Simulation summary

DFT (r2SCAN) gives orthorhombic Ga3ZnZr4 (Pmm2) a density of 6.91 g/cm3, a formation energy with respect to competing phases of 28 meV atom⁻¹, a cohesive energy of 4.69 eV/atom and a Fermi-level density of states of 0.64 per eV per atom.
DFT (r2SCAN) gives cubic gadolinium aluminum garnet (Gd3Al5O12) (Ia-3d) a density of 5.98 g/cm3, a formation energy with respect to competing phases of -7 meV atom⁻¹ and a cohesive energy of 6.72 eV/atom. Measurements on Gd3Al5O12 (Ia-3d) find a density of 5.95 g/cm³ (garnet).
r2SCAN+rVV10 predicts that monoclinic magnesium orthovanadate (Mg3V2O8) (C2/m) has a density of 3.28 g/cm3, a formation energy with respect to competing phases of 126 meV atom⁻¹ and a cohesive energy of 5.68 eV/atom. In experiments on Mg3V2O8 (orthorhombic, Cmce), the density is 3.473 g/cm³ (calculated from X-ray cell).
DFT (r2SCAN) predicts that monoclinic MoLaN3 (C2/c) has a density of 5.63 g/cm3, a formation energy with respect to competing phases of -10 meV atom⁻¹ and a cohesive energy of 5.89 eV/atom.
r2SCAN+rVV10 gives tetragonal ordered Mg0.5Zn0.5Se (P-4m2) a density of 4.25 g/cm3, a formation energy with respect to competing phases of 30 meV atom⁻¹ and a cohesive energy of 3.35 eV/atom.
DFT (r2SCAN) gives CaAu5Zn (I-4m2) a density of 13.68 g/cm3, a formation energy with respect to competing phases of 0 meV atom⁻¹, a cohesive energy of 3.41 eV/atom and a Fermi-level density of states of 0.30 per eV per atom.
vdW-DF3-opt2 predicts that monoclinic Ag7Pt5 (Pm) has a density of 14.76 g/cm3, a formation energy with respect to competing phases of 31 meV atom⁻¹ and a Fermi-level density of states of 0.45 per eV per atom.
r2SCAN+U gives monoclinic V3CaO8 (P2_1/m) a density of 3.54 g/cm3 and a formation energy with respect to competing phases of 18 meV atom⁻¹.
r2SCAN+rVV10 gives triclinic Rb2U3O14Te2 (P-1) a density of 6.21 g/cm3, a formation energy with respect to competing phases of -7 meV atom⁻¹ and a cohesive energy of 5.66 eV/atom.
r2SCAN+rVV10 predicts that Hg3Ti2O7 (Cmc21) has a density of 9.29 g/cm3, a formation energy with respect to competing phases of 90 meV atom⁻¹ and a cohesive energy of 4.47 eV/atom.
r2SCAN+rVV10 predicts that hexagonal VTa3Se6 (P6_322) has a density of 8.93 g/cm3, a formation energy with respect to competing phases of -66 meV atom⁻¹, a cohesive energy of 5.64 eV/atom and a Fermi-level density of states of 0.12 per eV per atom.
r2SCAN+rVV10 predicts that hexagonal Ta4FeS8 (P6_3/mmc) has a density of 7.43 g/cm3, a formation energy with respect to competing phases of -10 meV atom⁻¹, a cohesive energy of 6.03 eV/atom and a Fermi-level density of states of 0.37 per eV per atom.
DFT (r2SCAN) gives monoclinic TiHf2O6 (C2/c) a density of 8.50 g/cm3, a formation energy with respect to competing phases of 52 meV atom⁻¹ and a cohesive energy of 7.42 eV/atom.
r2SCAN+rVV10 gives rhombohedral In2Zn3S6 (R3) a density of 4.23 g/cm3, a formation energy with respect to competing phases of 41 meV atom⁻¹ and a cohesive energy of 3.47 eV/atom. When In2Zn3S6 (hexagonal) is measured, the density is 4.31 g/cm³ (calculated from lattice parameters).
DFT-PBEsol gives orthorhombic ZnTi2Ge3 (Amm2) a density of 6.84 g/cm3, a formation energy with respect to competing phases of 24 meV atom⁻¹ and a Fermi-level density of states of 0.51 per eV per atom.
r2SCAN+rVV10 predicts that tetragonal Bi2Sr3BaO (I4mm) has a density of 6.06 g/cm3, a formation energy with respect to competing phases of -2 meV atom⁻¹ and a cohesive energy of 4.04 eV/atom.